Calculated properties

LC-ωPBE-D3(BJ)/SMD//B3LYP-D4 predicts that Al–N bond cleavage in Al(OH)₂(H₂O)-NHAl(OH)₂(H₂O) (a cluster model of AlN) by OH⁻ in aqueous solution (microsolvated by 3 additional H2O, c(etchant) = 1 mol/L, bond hydrolysis) (remark: this method missed its lab check; the change with temperature is unreliable; the metal has fewer neighbors than in many solids, so may react far more easily than its film; the metal may hold too few waters; ωB97M-V's barriers on metals are below measured ones; forms with a further bridge, which can be much lower, were left out) has a log10 of the Eyring rate constant per bond (s⁻¹) at 80 °C and 1 M etchant of 4.7.
LC-ωPBE-D3(BJ)/SMD//B3LYP-D4 gives the gallium silicate wet-etch step in which aqueous OH⁻ cleaves the Ga–O bond of the model cluster [Ga(OH)₃-OSi(OH)₃]⁻ (microsolvated by 3 additional H2O, c(etchant) = 1 mol/L, bond hydrolysis) (remark: this method missed its lab check; the change with temperature is unreliable; continuum solvation is poor at so high a charge; the metal has fewer neighbors than in many solids, so may react far more easily than its film; the metal may hold too few waters; ωB97M-V's barriers on metals are below measured ones; forms with a further bridge, which can be much lower, were left out) a log10 of the Eyring rate constant per bond (s⁻¹) at 80 °C and 1 M etchant of 4.9.
ωB97M-V/C-PCM//B3LYP-D4 predicts that Si–O bond cleavage in Si(OSiH₃)F₂-OSiH₃ (a cluster model of SiO₂) by HCl in aqueous solution (associative mechanism, 3 additional explicit waters, preformed etchant complex at 1 mol/L) (remark: this method missed its lab check; the change with temperature is unreliable) has a decadic logarithm of the Eyring–Polanyi rate per bond in s⁻¹ at 80 °C with the pre-formed etchant complex at 1 mol dm⁻³ of -3.1.
ωB97M-V/C-PCM//B3LYP-D4 gives the aqueous cleavage of the Si-O bond of Si(OH)2F-OSiH3 (a cluster model of SiO2) by water (helped by NH4⁺) (3 additional explicit water molecules, 1 M etchant, associative mechanism) (remark: this method missed its lab check; the change with temperature is unreliable) a log10 of the Eyring rate constant per bond (s⁻¹) at 80 °C and 1 M etchant of 1.1.
r2SCAN-D4/SMD//B3LYP-D4 predicts that the aqueous cleavage of the Ge-Si bond of GeHF2-SiH3 (a cluster model of SiGe) by F⁻ (3 further explicit waters, etchant at 1 mol/L, associative path) (remark: this method missed its lab check; the change with temperature is unreliable; B3LYP-D4 and ωB97M-V disagree, so the saddle may be misplaced; ωB97M-V's barriers for Ge and SiGe are far above those from measured etch rates) has a log10 of the Eyring rate constant per bond (s⁻¹) at 80 °C and 1 M etchant of -8.9.
PBE0-D3(BJ)/SMD//B3LYP-D4 predicts that the aqueous cleavage of the Si-Cl bond of Si(SiH3)3-Cl (a cluster model of silicon after a halogen's etch) by water (helped by NH4⁺) (1 M etchant, +3 explicit H2O, direct reaction, no adduct formed) (remark: this method missed its lab check; the change with temperature is unreliable) has a log10 of the Eyring rate constant per bond (s⁻¹) at 80 °C and 1 M etchant of 4.4.
LC-ωPBE-D3(BJ)/SMD//B3LYP-D4 gives the bond-breaking attack of HF with HOAc on the Si–Si bond of the Si model cluster Si(SiH₃)F₂-SiH₃ in water (associative mechanism, 3 additional explicit waters, preformed etchant complex at 1 mol/L) (remark: this method missed its lab check; the change with temperature is unreliable; rough, as its top isn't a saddle; B3LYP-D4 and ωB97M-V disagree, so the saddle may be misplaced) a decadic logarithm of the Eyring–Polanyi rate per bond in s⁻¹ at 80 °C with the pre-formed etchant complex at 1 mol dm⁻³ of -2.0.
LC-ωPBE-D3(BJ)/SMD//B3LYP-D4 predicts that the acidic hydrolysis of Si(OSiH₃)₃-NHSiH₃ (a SiON cluster model) at the Si-N bond by H₃O⁺ in aqueous solution (3 additional explicit water molecules, 1 M etchant, associative mechanism) (remark: this method missed its lab check; the change with temperature is unreliable; ωB97M-V's Si-N barriers are far below those from measured etch rates) has a log10 of the Eyring rate constant per bond (s⁻¹) at 80 °C and 1 M etchant of 3.2 and a log10 of the Eyring rate constant per bond (s⁻¹) at 160 °C and 1 M etchant of 3.1.
PBE0-D3(BJ)/SMD//B3LYP-D4 predicts that the oxidative attack of aqueous H₂O₂, accompanied by the H₃O⁺ ion, on the Ga–P bond of the Ga(OH)₂(H₂O)-PH₂ cluster representing GaP (multi-step oxidation pathway, 3 extra explicit waters, 1 mol L⁻¹ pre-associated etchant) (remark: this method missed its lab check; the change with temperature is unreliable; the metal has fewer neighbors than in many solids, so may react far more easily than its film; the metal may hold too few waters; ωB97M-V's barriers on metals are below measured ones) has a decadic logarithm of the Eyring–Polanyi rate per bond in s⁻¹ at 80 °C with the pre-formed etchant complex at 1 mol dm⁻³ of -0.2.
ωB97M-V/C-PCM//B3LYP-D4 predicts that the hydrolytic cleavage of the Ge–H bond in Ge(OH)₃-H in liquid water (+3 explicit H2O, pure H2O, associative) (remark: this method missed its lab check; the change with temperature is unreliable; ωB97M-V's barriers for Ge and SiGe are far above those from measured etch rates) has a log10 k (Eyring, per bond, k in s⁻¹, 80 °C, pure water) of -9.7 and a log10 k (Eyring, per bond, k in s⁻¹, 160 °C, pure water) of -7.1.
PBE0-D3(BJ)/SMD//B3LYP-D4 gives Si–O bond cleavage in Si(OSiH₃)₂F-OSiH₃ (a cluster model of SiO₂) by HCl in aqueous solution (associative mechanism, 3 additional explicit waters, preformed etchant complex at 1 mol/L) (remark: this method missed its lab check; the change with temperature is unreliable) a decadic logarithm of the Eyring–Polanyi rate per bond in s⁻¹ at 80 °C with the pre-formed etchant complex at 1 mol dm⁻³ of -2.8.
DLPNO-CCSD(T)/CBS//B3LYP-D4 plus ωB97M-V/SMD solvation gives the aqueous cleavage of the Si-Si bond of SiH3-SiH3 (a cluster model of silicon) by HF2⁻ with NH4⁺ (associative mechanism, 3 additional explicit waters, preformed etchant complex at 1 mol/L) (remark: this method missed its lab check; the change with temperature is unreliable) a decadic logarithm of the Eyring–Polanyi rate per bond in s⁻¹ at 80 °C with the pre-formed etchant complex at 1 mol dm⁻³ of -4.4.
LC-ωPBE-D3(BJ)/SMD//B3LYP-D4 gives water-induced Ge–Si bond scission in aqueous GeHF₂-SiH₃ (a molecular model of SiGe) (+3 explicit H2O, pure H2O, associative) (remark: this method missed its lab check; the change with temperature is unreliable; ωB97M-V's barriers for Ge and SiGe are far above those from measured etch rates) a log10 k (Eyring, per bond, k in s⁻¹, 80 °C, pure water) of -13.9 and a log10 k (Eyring, per bond, k in s⁻¹, 160 °C, pure water) of -10.3.
r2SCAN-D4/SMD//B3LYP-D4 predicts that the aqueous cleavage of the Si-Si bond of Si(OH)-Si under the dimer of a nine-atom cage cut from Si(100) and capped with H (a cluster model of silicon) by HF (3 further explicit waters, etchant at 1 mol/L, associative path) (remark: this method missed its lab check; the change with temperature is unreliable) has a log10 of the Eyring rate constant per bond (s⁻¹) at 80 °C and 1 M etchant of 0.4.
LC-ωPBE-D3(BJ)/SMD//B3LYP-D4 predicts that the aqueous SiF₃-OSi(OH)₃ + H₃PO₄ + H₃O⁺ reaction (Si–O cleavage, SiO₂ cluster model) (associative mechanism, 3 additional explicit waters, preformed etchant complex at 1 mol/L) (remark: this method missed its lab check; the change with temperature is unreliable) has a decadic logarithm of the Eyring–Polanyi rate per bond in s⁻¹ at 80 °C with the pre-formed etchant complex at 1 mol dm⁻³ of 3.7 and a decadic logarithm of the Eyring–Polanyi rate per bond in s⁻¹ at 160 °C with the pre-formed etchant complex at 1 mol dm⁻³ of 3.3.
PBE0-D3(BJ)/SMD//B3LYP-D4 gives the oxidation of the Si-Si bond in the silicon cluster model Si(SiH₃)₂(OH)-SiH₃ by aqueous H₂O₂/NH₃ (multi-step oxidation pathway, 3 extra explicit waters, 1 mol L⁻¹ pre-associated etchant) (remark: this method missed its lab check; the change with temperature is unreliable) a decadic logarithm of the Eyring–Polanyi rate per bond in s⁻¹ at 80 °C with the pre-formed etchant complex at 1 mol dm⁻³ of 2.8.